Calculated properties

1. O-site vacancy in 1:3 In:Zn amorphous oxide (cation atomic ratio), model 7 (153 atoms/cell): HSE06 + transition-state theory with r2SCAN prefactors (remark: a learned potential made the glass; not checked against measurements; corrected for the glass's own relaxation) log10 of the defect diffusivity in cm²/s, charge +2, 100 °C -18.5, log10 of the defect diffusivity in cm²/s, charge +2, 200 °C -14.9, log10 of the defect diffusivity in cm²/s, charge +2, 300 °C -12.7, log10 of the defect diffusivity in cm²/s, charge +2, 400 °C -11.1
2. O-site vacancy in 1:1 Ga:Zn amorphous oxide (cation atomic ratio), model 6 (162 atoms/cell): HSE06 + transition-state theory with r2SCAN prefactors (remark: a learned potential made the glass; not checked against measurements) log10 of the effective defect diffusivity in cm²/s at 100 °C, Fermi level at the conduction band minimum, including trapping at charge 0 -32.5, log10 of the effective defect diffusivity in cm²/s at 200 °C, Fermi level at the conduction band minimum, including trapping at charge 0 -25.9, log10 of the effective defect diffusivity in cm²/s at 300 °C, Fermi level at the conduction band minimum, including trapping at charge 0 -21.6, log10 of the effective defect diffusivity in cm²/s at 400 °C, Fermi level at the conduction band minimum, including trapping at charge 0 -18.6
3. an O vacancy in amorphous In-Zn oxide (In:Zn = 2:1), mean over samples: DD-PBE0 + transition-state theory with r2SCAN prefactors (remark: a learned potential made the glass; not checked against measurements) log10 of the defect diffusivity in cm²/s, charge +2, 100 °C -16.0, log10 of the defect diffusivity in cm²/s, charge +2, 200 °C -12.8, log10 of the defect diffusivity in cm²/s, charge +2, 300 °C -10.7, log10 of the defect diffusivity in cm²/s, charge +2, 400 °C -9.3
4. vacant O site in low-density amorphous InGaZnO4 (mass density 5.53 g/cm³), model 2 (168 atoms/cell): DD-PBE0 + transition-state theory with r2SCAN prefactors (remark: a learned potential made the glass; not checked against measurements) log10 of the defect diffusivity in cm²/s, charge +2, 100 °C -22.9, log10 of the defect diffusivity in cm²/s, charge +2, 200 °C -18.2, log10 of the defect diffusivity in cm²/s, charge +2, 300 °C -15.3, log10 of the defect diffusivity in cm²/s, charge +2, 400 °C -13.3
5. an O vacancy in amorphous In-Ga-Zn oxide (In:Ga:Zn = 3:1:2), 168-atom sample no. 6: DD-PBE0 + transition-state theory with r2SCAN prefactors (remark: a learned potential made the glass; not checked against measurements; corrected for the glass's own relaxation; a lower path may be missing) log10 of the effective defect diffusivity in cm²/s at 200 °C, Fermi level at the conduction band minimum, including trapping at charge 0 -16.5
6. interstitial H in amorphous In-Zn oxide (In:Zn = 1:1), mean over samples: HSE06 + transition-state theory with r2SCAN prefactors (remark: a learned potential made the glass; the activation energy is too high, to judge by measurements) log10 of the defect diffusivity in cm²/s, charge +1, 100 °C -17.3, log10 of the defect diffusivity in cm²/s, charge +1, 200 °C -14.0, log10 of the defect diffusivity in cm²/s, charge +1, 300 °C -11.8, log10 of the defect diffusivity in cm²/s, charge +1, 400 °C -10.3
7. V_O in a-In-Ga-Zn-O (In:Ga:Zn = 2:3:1), sample average: HSE06 + transition-state theory with r2SCAN prefactors (remark: a learned potential made the glass; not checked against measurements) log10 of the effective defect diffusivity in cm²/s at 100 °C, Fermi level at the conduction band minimum, including trapping at charge 0 -22.0, log10 of the effective defect diffusivity in cm²/s at 200 °C, Fermi level at the conduction band minimum, including trapping at charge 0 -17.6, log10 of the effective defect diffusivity in cm²/s at 300 °C, Fermi level at the conduction band minimum, including trapping at charge 0 -14.8, log10 of the effective defect diffusivity in cm²/s at 400 °C, Fermi level at the conduction band minimum, including trapping at charge 0 -12.8
8. O-site vacancy in 1:2 In:Ga amorphous oxide (cation atomic ratio), model 1 (180 atoms/cell): HSE06 (relaxed in HSE06) + transition-state theory with r2SCAN prefactors (remark: a learned potential made the glass; not checked against measurements; a lower path may be missing) log10 of the defect diffusivity in cm²/s, charge +2, 100 °C -17.9, log10 of the defect diffusivity in cm²/s, charge +2, 200 °C -14.1, log10 of the defect diffusivity in cm²/s, charge +2, 300 °C -11.7, log10 of the defect diffusivity in cm²/s, charge +2, 400 °C -10.0
9. V_O in a-In-Ga-Zn-O (In:Ga:Zn = 2:1:1), model 8 (171 atoms/cell): DD-PBE0 + transition-state theory with r2SCAN prefactors (remark: a learned potential made the glass; not checked against measurements) log10 of the effective defect diffusivity in cm²/s at 100 °C, Fermi level at the conduction band minimum, including trapping at charge 0 -23.7, log10 of the effective defect diffusivity in cm²/s at 200 °C, Fermi level at the conduction band minimum, including trapping at charge 0 -19.1, log10 of the effective defect diffusivity in cm²/s at 300 °C, Fermi level at the conduction band minimum, including trapping at charge 0 -16.1
10. interstitial H in amorphous In-Ga-Zn oxide (In:Ga:Zn = 1:3:2), 168-atom sample no. 2: HISS + transition-state theory with r2SCAN prefactors (remark: a learned potential made the glass; the activation energy is too high, to judge by measurements) log10 of the defect diffusivity in cm²/s, charge +1, 100 °C -19.6, log10 of the defect diffusivity in cm²/s, charge +1, 200 °C -15.6, log10 of the defect diffusivity in cm²/s, charge +1, 300 °C -13.0, log10 of the defect diffusivity in cm²/s, charge +1, 400 °C -11.2
11. interstitial hydrogen in amorphous gallium zinc oxide (Ga:Zn = 2:1), model 6 (168 atoms/cell): HSE06 + transition-state theory with r2SCAN prefactors (remark: a learned potential made the glass; the activation energy is too high, to judge by measurements) log10 of the defect diffusivity in cm²/s, charge +1, 100 °C -18.7, log10 of the defect diffusivity in cm²/s, charge +1, 200 °C -15.0, log10 of the defect diffusivity in cm²/s, charge +1, 300 °C -12.6, log10 of the defect diffusivity in cm²/s, charge +1, 400 °C -10.9
12. O-vacancy defect in amorphous In2O3, model 6 (180 atoms/cell): DD-PBE0 + transition-state theory with r2SCAN prefactors (remark: a learned potential made the glass; not checked against measurements; the highest saddle's energy is only estimated; corrected for the glass's own relaxation) log10 of the defect diffusivity in cm²/s, charge +2, 100 °C -15.8, log10 of the defect diffusivity in cm²/s, charge +2, 200 °C -12.7, log10 of the defect diffusivity in cm²/s, charge +2, 300 °C -10.7, log10 of the defect diffusivity in cm²/s, charge +2, 400 °C -9.4
13. interstitial H in amorphous Ga-Zn oxide (Ga:Zn = 1:5), 150-atom sample no. 6: DD-PBE0 + transition-state theory with r2SCAN prefactors (remark: a learned potential made the glass; the activation energy is too high, to judge by measurements) log10 of the defect diffusivity in cm²/s, charge +1, 100 °C -20.6, log10 of the defect diffusivity in cm²/s, charge +1, 200 °C -16.6, log10 of the defect diffusivity in cm²/s, charge +1, 300 °C -14.0, log10 of the defect diffusivity in cm²/s, charge +1, 400 °C -12.1
14. V_O in a-In-Ga-Zn-O (In:Ga:Zn = 3:2:1), sample average: DD-PBE0 + transition-state theory with r2SCAN prefactors (remark: a learned potential made the glass; not checked against measurements) log10 of the defect diffusivity in cm²/s, charge +2, 100 °C -19.7, log10 of the defect diffusivity in cm²/s, charge +2, 200 °C -15.8, log10 of the defect diffusivity in cm²/s, charge +2, 300 °C -13.2, log10 of the defect diffusivity in cm²/s, charge +2, 400 °C -11.4
15. V_O in a-In-Ga-Zn-O (In:Ga:Zn = 4:2:3), model 3 (168 atoms/cell): HISS + transition-state theory with r2SCAN prefactors (remark: a learned potential made the glass; not checked against measurements; corrected for the glass's own relaxation) log10 of the effective defect diffusivity in cm²/s at 100 °C, Fermi level at the conduction band minimum, including trapping at charge 0 -24.9, log10 of the effective defect diffusivity in cm²/s at 200 °C, Fermi level at the conduction band minimum, including trapping at charge 0 -19.8, log10 of the effective defect diffusivity in cm²/s at 300 °C, Fermi level at the conduction band minimum, including trapping at charge 0 -16.5, log10 of the effective defect diffusivity in cm²/s at 400 °C, Fermi level at the conduction band minimum, including trapping at charge 0 -14.2
16. interstitial hydrogen in amorphous indium gallium zinc oxide (In:Ga:Zn = 5:1:3), sample average: HISS + transition-state theory with r2SCAN prefactors (remark: a learned potential made the glass; the activation energy is too high, to judge by measurements) log10 of the effective defect diffusivity in cm²/s at 100 °C, Fermi level at the conduction band minimum, including trapping at charge -1 -21.2, log10 of the effective defect diffusivity in cm²/s at 200 °C, Fermi level at the conduction band minimum, including trapping at charge -1 -16.8, log10 of the effective defect diffusivity in cm²/s at 300 °C, Fermi level at the conduction band minimum, including trapping at charge -1 -14.0, log10 of the effective defect diffusivity in cm²/s at 400 °C, Fermi level at the conduction band minimum, including trapping at charge -1 -12.1
17. interstitial hydrogen in amorphous indium gallium zinc oxide (In:Ga:Zn = 3:1:1), model 8 (168 atoms/cell): DD-PBE0 + transition-state theory with r2SCAN prefactors (remark: a learned potential made the glass; the activation energy is too high, to judge by measurements) log10 of the defect diffusivity in cm²/s, charge +1, 100 °C -20.5, log10 of the defect diffusivity in cm²/s, charge +1, 200 °C -16.2, log10 of the defect diffusivity in cm²/s, charge +1, 300 °C -13.5, log10 of the defect diffusivity in cm²/s, charge +1, 400 °C -11.5
18. O-site vacancy in 1:2 In:Zn amorphous oxide (cation atomic ratio), sample average: HISS + transition-state theory with r2SCAN prefactors (remark: a learned potential made the glass; not checked against measurements) log10 of the effective defect diffusivity in cm²/s at 100 °C, Fermi level at the conduction band minimum, including trapping at charge 0 -19.5, log10 of the effective defect diffusivity in cm²/s at 200 °C, Fermi level at the conduction band minimum, including trapping at charge 0 -15.6, log10 of the effective defect diffusivity in cm²/s at 300 °C, Fermi level at the conduction band minimum, including trapping at charge 0 -13.0, log10 of the effective defect diffusivity in cm²/s at 400 °C, Fermi level at the conduction band minimum, including trapping at charge 0 -11.2
19. V_O in a-In-Ga-Zn-O (In:Ga:Zn = 1:1:2), sample average: HSE06 (relaxed in HSE06) + transition-state theory with r2SCAN prefactors (remark: a learned potential made the glass; not checked against measurements) log10 of the effective defect diffusivity in cm²/s at 100 °C, Fermi level at the conduction band minimum, including trapping at charge 0 -19.4, log10 of the effective defect diffusivity in cm²/s at 200 °C, Fermi level at the conduction band minimum, including trapping at charge 0 -15.5, log10 of the effective defect diffusivity in cm²/s at 300 °C, Fermi level at the conduction band minimum, including trapping at charge 0 -13.0, log10 of the effective defect diffusivity in cm²/s at 400 °C, Fermi level at the conduction band minimum, including trapping at charge 0 -11.3
20. interstitial hydrogen in amorphous indium gallium zinc oxide (In:Ga:Zn = 10:1:1), sample average: HSE06 + transition-state theory with r2SCAN prefactors (remark: a learned potential made the glass; the activation energy is too high, to judge by measurements) log10 of the defect diffusivity in cm²/s, charge +1, 100 °C -20.3, log10 of the defect diffusivity in cm²/s, charge +1, 200 °C -16.2, log10 of the defect diffusivity in cm²/s, charge +1, 300 °C -13.5, log10 of the defect diffusivity in cm²/s, charge +1, 400 °C -11.7
21. O-site vacancy in 1:2 Ga:Zn amorphous oxide (cation atomic ratio), model 2 (156 atoms/cell): DD-PBE0 + transition-state theory with r2SCAN prefactors (remark: a learned potential made the glass; not checked against measurements; corrected for the glass's own relaxation) log10 of the effective defect diffusivity in cm²/s at 100 °C, Fermi level at the conduction band minimum, including trapping at charge 0 -35.6, log10 of the effective defect diffusivity in cm²/s at 200 °C, Fermi level at the conduction band minimum, including trapping at charge 0 -28.6, log10 of the effective defect diffusivity in cm²/s at 300 °C, Fermi level at the conduction band minimum, including trapping at charge 0 -24.0, log10 of the effective defect diffusivity in cm²/s at 400 °C, Fermi level at the conduction band minimum, including trapping at charge 0 -20.7
22. O-site vacancy in 1:5 In:Zn amorphous oxide (cation atomic ratio), model 6 (150 atoms/cell): HISS + transition-state theory with r2SCAN prefactors (remark: a learned potential made the glass; not checked against measurements) log10 of the effective defect diffusivity in cm²/s at 100 °C, Fermi level at the conduction band minimum, including trapping at charge 0 -19.3, log10 of the effective defect diffusivity in cm²/s at 200 °C, Fermi level at the conduction band minimum, including trapping at charge 0 -15.3, log10 of the effective defect diffusivity in cm²/s at 300 °C, Fermi level at the conduction band minimum, including trapping at charge 0 -12.7, log10 of the effective defect diffusivity in cm²/s at 400 °C, Fermi level at the conduction band minimum, including trapping at charge 0 -10.9
23. interstitial hydrogen in amorphous indium gallium zinc oxide (In:Ga:Zn = 2:2:1), model 4 (168 atoms/cell): HISS + transition-state theory with r2SCAN prefactors (remark: a learned potential made the glass; the activation energy is too high, to judge by measurements) log10 of the effective defect diffusivity in cm²/s at 100 °C, Fermi level at the conduction band minimum, including trapping at charge -1 -24.4, log10 of the effective defect diffusivity in cm²/s at 200 °C, Fermi level at the conduction band minimum, including trapping at charge -1 -19.5, log10 of the effective defect diffusivity in cm²/s at 300 °C, Fermi level at the conduction band minimum, including trapping at charge -1 -16.3, log10 of the effective defect diffusivity in cm²/s at 400 °C, Fermi level at the conduction band minimum, including trapping at charge -1 -14.1
24. O-vacancy defect in amorphous Ga2O3, model 5 (180 atoms/cell): r2SCAN + transition-state theory (remark: a learned potential made the glass; not checked against measurements) log10 of the effective defect diffusivity in cm²/s at 100 °C, Fermi level at the conduction band minimum, including trapping at charge 0 -26.6, log10 of the effective defect diffusivity in cm²/s at 200 °C, Fermi level at the conduction band minimum, including trapping at charge 0 -21.2, log10 of the effective defect diffusivity in cm²/s at 300 °C, Fermi level at the conduction band minimum, including trapping at charge 0 -17.7, log10 of the effective defect diffusivity in cm²/s at 400 °C, Fermi level at the conduction band minimum, including trapping at charge 0 -15.2
25. interstitial H in amorphous In-Ga-Zn oxide (In:Ga:Zn = 1:2:1), 171-atom sample no. 6: HISS + transition-state theory with r2SCAN prefactors (remark: a learned potential made the glass; the activation energy is too high, to judge by measurements) log10 of the effective defect diffusivity in cm²/s at 300 °C, Fermi level at the conduction band minimum, including trapping at charge -1 -13.1, log10 of the effective defect diffusivity in cm²/s at 400 °C, Fermi level at the conduction band minimum, including trapping at charge -1 -11.4
26. O-site vacancy in 1:5 In:Ga amorphous oxide (cation atomic ratio), model 2 (180 atoms/cell): DD-PBE0 + transition-state theory with r2SCAN prefactors (remark: a learned potential made the glass; not checked against measurements) log10 of the effective defect diffusivity in cm²/s at 100 °C, Fermi level at the conduction band minimum, including trapping at charge 0 -36.7, log10 of the effective defect diffusivity in cm²/s at 200 °C, Fermi level at the conduction band minimum, including trapping at charge 0 -29.3, log10 of the effective defect diffusivity in cm²/s at 300 °C, Fermi level at the conduction band minimum, including trapping at charge 0 -24.5, log10 of the effective defect diffusivity in cm²/s at 400 °C, Fermi level at the conduction band minimum, including trapping at charge 0 -21.1
27. V_O in a-In-Ga-Zn-O (In:Ga:Zn = 1:1:4), model 5 (156 atoms/cell): r2SCAN + transition-state theory (remark: a learned potential made the glass; not checked against measurements; corrected for the glass's own relaxation) log10 of the effective defect diffusivity in cm²/s at 100 °C, Fermi level at the conduction band minimum, including trapping at charge 0 -18.4, log10 of the effective defect diffusivity in cm²/s at 200 °C, Fermi level at the conduction band minimum, including trapping at charge 0 -14.9, log10 of the effective defect diffusivity in cm²/s at 300 °C, Fermi level at the conduction band minimum, including trapping at charge 0 -12.6, log10 of the effective defect diffusivity in cm²/s at 400 °C, Fermi level at the conduction band minimum, including trapping at charge 0 -11.0
28. interstitial H in amorphous In-Ga oxide (In:Ga = 2:1), 180-atom sample no. 5: HISS + transition-state theory with r2SCAN prefactors (remark: a learned potential made the glass; the activation energy is too high, to judge by measurements; the highest saddle's energy is only estimated) log10 of the defect diffusivity in cm²/s, charge +1, 100 °C -18.3, log10 of the defect diffusivity in cm²/s, charge +1, 200 °C -14.5, log10 of the defect diffusivity in cm²/s, charge +1, 300 °C -12.1, log10 of the defect diffusivity in cm²/s, charge +1, 400 °C -10.4
29. interstitial hydrogen in amorphous indium gallium zinc oxide (In:Ga:Zn = 2:1:3), model 1 (162 atoms/cell): HSE06 + transition-state theory with r2SCAN prefactors (remark: a learned potential made the glass; the activation energy is too high, to judge by measurements) log10 of the defect diffusivity in cm²/s, charge +1, 100 °C -20.0, log10 of the defect diffusivity in cm²/s, charge +1, 200 °C -16.1, log10 of the defect diffusivity in cm²/s, charge +1, 300 °C -13.6, log10 of the defect diffusivity in cm²/s, charge +1, 400 °C -11.8
30. an O vacancy in amorphous In-Ga-Zn oxide (In:Ga:Zn = 2:1:2), 161-atom sample no. 4: HISS + transition-state theory with r2SCAN prefactors (remark: a learned potential made the glass; not checked against measurements; corrected for the glass's own relaxation) log10 of the effective defect diffusivity in cm²/s at 100 °C, Fermi level at the conduction band minimum, including trapping at charge 0 -25.6, log10 of the effective defect diffusivity in cm²/s at 200 °C, Fermi level at the conduction band minimum, including trapping at charge 0 -20.4, log10 of the effective defect diffusivity in cm²/s at 300 °C, Fermi level at the conduction band minimum, including trapping at charge 0 -17.0, log10 of the effective defect diffusivity in cm²/s at 400 °C, Fermi level at the conduction band minimum, including trapping at charge 0 -14.6